Computed values

CF₃COOH on dehydrated amorphous SiO₂ with strained, exposed Si and 1.4 free OH/nm², coverage 0.69 per nm², reacted: split into C2O2F3 (on Si) and H (on O), 1 O-H bond opened by ωB97M-V//r²SCAN+rVV10 (remark: the same calculation in r2SCAN+rVV10 missed its lab check; one small patch, and a learned potential made the glass; the surface is metastable, as it has a lower form; other products may be lower) → reactive adsorption energy from the gas (negative if exothermic) -2.27 eV
amorphous In-Ga-Zn oxide (In:Ga:Zn = 4:2:3), O atom (bonded to 3 In and 1 Zn; 2.97 Å from the defect) at an O vacancy holding one H (charge -1; as H on metal; the missing O was bonded to 1 In, 1 Ga and 1 Zn; nearest metals Ga at 1.4 Å, In at 1.8 Å, Zn at 2.2 Å, In at 3.2 Å and Zn at 3.3 Å) by r2SCAN (remark: such values missed their lab check; a learned potential made the glass; it may ionize in a larger cell; metals trap two of the electrons, and in HSE06 such forms are almost never as stable as charge +1) → quadrupole coupling C_Q of ¹⁷O 1.51 MHz, field-gradient asymmetry η 0.12
Rh(111) with 9.1 F/nm² on the terrace, etch step *RhF + *F → RhF2(g) (the Rh is an adatom, and takes F from the terrace), 0.99 nm² slab cell by rev-vdW-DF2//r²SCAN+rVV10 (remark: not checked against measurements; another form of the site takes a further ligand with no barrier; its electronic state is in doubt; r2SCAN+rVV10's magnetism here may be an artefact) → reaction energy (to the adsorbed products, before desorption) -0.95 eV, reaction energy (to the adsorbed product in its lowest form found) -1.17 eV
low-density a-InGaZnO₄ (ρ = 5.53 g/cm³), O atom (bonded to 1 In, 2 Ga and 1 Zn; 3.97 Å from the defect) at an O vacancy holding two H (charge 0; as two H on metals; the missing O was bonded to 2 In and 1 Zn; nearest metals In at 2.0 Å, Zn at 2.1 Å, In at 2.1 Å, Zn at 3.6 Å and Zn at 3.6 Å) by HSE06 on r²SCAN geometries (remark: such values missed their lab check; a learned potential made the glass) → quadrupole coupling C_Q of ¹⁷O 4.09 MHz
gas-phase dissociation PMe2(SMe) → PMe2 + SMe by r²SCAN-D4//ωB97X-D3(BJ) (remark: not checked against measurements) → bond dissociation energy at 0 K 2.70 eV
hydroxylated α-Al2O3(0001), with 15.3 bridging OH per nm², band of the Al-O stretch of OH bonded to two Al (mixed with the motion of the slab's own bonds; 2 modes per cell) at the reacting site after the step O-H* + O-HfCl3* → (O)2HfCl2* + HCl (earlier: HfCl4 binds at O-H and loses Cl as HCl), 1.4 nm² cell by PBEsol (remark: such values missed their lab check in r2SCAN+rVV10; the product may have lower forms; less sure, as it couples to atoms that were held) → harmonic wavenumber (intensity-weighted mean) 650 cm-1
TaAs (No. 109), freestanding 1.21 nm thick membrane with (100) surface orientation, made, number of atomic layers N = 7 by r2SCAN (remark: magnetic here, unlike the bulk, perhaps spuriously) → relaxed interlayer spacing (layers 1 and 2 from the top) 1.689 Å, relaxed interlayer spacing (layers 2 and 3 from the top) 1.758 Å, relaxed interlayer spacing (layers 3 and 4 from the top) 1.726 Å
Li₂IrIn (No. 216) by r²SCAN with spin–orbit coupling (remark: not checked against measurements) → Fermi surface area summed over both spins 25.8 Å⁻², mean Fermi velocity 8.10 ×10⁵ m/s, density of states at the Fermi level 0.318 states/(eV atom)
SiH₄* → SiH₃* + H* on C49 TiSi₂(021) (Si-terminated, a < c < b setting) by rev-vdW-DF2 (remark: this method missed its lab check) → activation barrier from the adsorbed reactant 0.08 eV, energy of the transition state relative to the gas-phase reactant -0.14 eV
the aqueous equilibrium [Ba(OH)(H2O)7]⁺ ⇌ [Ba(OH)2(H2O)5] + H2O + H⁺ by ωB97M-V/SMD//B3LYP-D4 with no outer waters and a literature proton hydration energy (remark: this method missed its lab check; the method's mean absolute error on like measurements is 4.1 log units) → pKa at 25 °C 16.3, standard Gibbs energy of reaction at 25 °C 92.9 kJ/mol
HCHO_ad → CH₂_ad + O_ad on RhSi(011) (MnP-type, Si-terminated, axes b < a < c) by optB88-vdW//rev-vdW-DF2 (remark: not checked against measurements) → reaction energy (each species adsorbed separately) 0.27 eV
Ru₂Al₃ (No. 139), one F atom captured by the Ru monovacancy, F coordinated by 5 Al by r2SCAN → Bader charge of F -1.06 e, Bader volume of F 10.9 Å³
(0001) LaF₃ surface, reaction La* + 3 F* + 2 HI(g) → La vacancy + LaFI2(g) + 2 HF(g) at a top La atom (originally bonded to 9 F), 1.33 nm² slab cell by HSE06-D3(BJ)//r²SCAN+rVV10 (remark: r2SCAN+rVV10 missed its lab check on which materials etch) → overall reaction energy per atom removed 5.74 eV
substitutional F at the O site in a-InGaZnO with In:Ga:Zn = 1:3:6, fourfold oxygen site, bonds before substitution 1.87 and 1.92 Å to Ga, 2.02 Å to Zn and 2.42 Å to In, ε_F at the CBM, ½F₂ and ½O₂ as references by r2SCAN (remark: a learned potential made the glass; not checked against measurements; one site in one model; may include the glass's own relaxation; the ion has left its site, so it's more like an interstitial near a neutral vacancy) → formation energy (charge -1) 0.89 eV
Si(111), with one H on each top Si atom, etch step (*Si)GeH2F → *SiF + GeH2(g) (GeH2 leaving), 1.15 nm² cell by HSE06-D3(BJ)//r²SCAN+rVV10 with a CCSD(T) cluster correction (remark: r2SCAN+rVV10 missed its lab check on barriers; the products lie above the transition state; the saddle covers only part of the step) → activation barrier 1.60 eV, overall barrier (largest rise from any state to a later one, desorption included) 1.60 eV
gas-phase dissociation TiCl3(OMe) → TiCl2(OMe) + Cl by r²SCAN-D4//ωB97X-D3(BJ) (remark: not checked against measurements) → bond dissociation energy at 0 K 4.29 eV
Cu₂O(100) with 5.6 bridging OH/nm² (model of native copper oxide), reaction aniline → NHPh* + H* (by N-H scission), in-plane cell area 1.43 nm² by HSE06-D3(BJ)//r²SCAN+rVV10 (remark: r2SCAN+rVV10 missed its lab check on barriers) → activation barrier (from the adsorbed state) 0.85 eV, transition-state energy (relative to the separated reactants) -0.12 eV
freestanding (-101)-oriented monoclinic HfO₂ (P21/c) thin film with a thickness of 8 cation layers, O-to-N exchange at 3:2, 1× per face per 35 Å² cell by r²SCAN+rVV10 (remark: not checked against measurements) → mean bond length of O bound to 2 cations (at the surface) 1.97 Å, mean Bader charge of O bound to 2 cations (at the surface) -1.29 e, mean bond length of O bound to 3 cations (at the surface) 2.08 Å, mean Bader charge of O bound to 3 cations (at the surface) -1.30 e
Co adatom on Si-terminated fluorite CoSi2(311), lowest-energy termination, no surface reconstruction by RPBE (remark: the same calculation in r2SCAN missed its lab check on pure metals' adatoms; its lowest form is Si vacancy plus Si adatom plus Co adatom; a lower path may exist; this ideal face wouldn't be stable in equilibrium) → migration barrier (across [0-11]) 2.18 eV, activation energy of diffusion, formation plus migration (across [0-11], stoichiometric crystal at 300 °C) 2.44 eV, saddle-point energy relative to the unreconstructed defect (across [0-11]) 2.01 eV
gas-phase ion-pair formation e⁻ + SnMe3(GeH3) → SnMe2(GeH3)⁺ + CH3⁻ + e⁻ by PBE0-D3(BJ)//ωB97X-D3(BJ) (remark: not checked against measurements) → thermochemical threshold energy at 0 K 9.30 eV
HF-induced splitting of GeH(OH)₂-SiH₃ (SiGe model cluster) at its Ge–Si bond under aqueous conditions, 3 additional explicit water molecules, 1 M etchant, associative mechanism by DLPNO-CCSD(T)/CBS//B3LYP-D4 plus ωB97M-V/SMD solvation (remark: this method missed its lab check) → Gibbs energy of the reactant complex relative to the separated reactants (25 °C) 19.3 kJ/mol, Gibbs energy of the first intermediate relative to the separated reactants (adduct, 25 °C) 75.0 kJ/mol, Gibbs energy of the second transition state relative to the separated reactants (Ge-Si breaks, 25 °C) 173.2 kJ/mol, Gibbs energy of the second intermediate relative to the separated reactants (with the bond broken and a new group on the center, 25 °C) 163.9 kJ/mol, Gibbs energy of the product complex relative to the separated reactants (25 °C) -12.8 kJ/mol
GaN, Mn dopant on a Ga site, charge +2, spin 1, about C3v symmetry, nucleus: Ga with 4 N at 1.94 to 1.95 Å, 5.51 Å from the atom with the most spin, mean of 3 alike by HSE06 (remark: the isotropic part lacks core polarization) → principal ⁶⁹Ga hyperfine value (smallest in size) 0.93 MHz, principal ⁶⁹Ga hyperfine value (middle in size) 0.93 MHz, principal ⁶⁹Ga hyperfine value (largest in size) 1.22 MHz
In₂O₃ with an amorphous structure, In atom (with a share of the trapped electrons; neighbours O at 2.12, 2.16, 2.21, 2.35 and 2.63 Å; nearest metal In at 3.11 Å; 2.0 Å from the defect) at an O vacancy (charge 0; the missing O was bonded to 4 In; nearest metals In at 2.0 Å, In at 2.0 Å, In at 2.4 Å, In at 2.7 Å and In at 4.0 Å) by HSE06 on r²SCAN geometries (remark: such values missed their lab check, which had only other elements; a learned potential made the glass; it may ionize in a larger cell) → quadrupole coupling C_Q of ¹¹⁵In -160 MHz, field-gradient asymmetry η 0.59
LiNbO₃ (No. 161), LiNbO₃-type, uniaxial tension along [2-1-10], other stress components relaxed by r2SCAN → volume change (at 1% tensile strain) 0.6 %, volume change (at 2.5% tensile strain) 1.5 %, volume change (at 5% tensile strain) 3.2 %, volume change (at 6.2% tensile strain) 4.1 %, volume change (at 7.5% tensile strain) 5.0 %, volume change (at 8.1% tensile strain) 5.7 %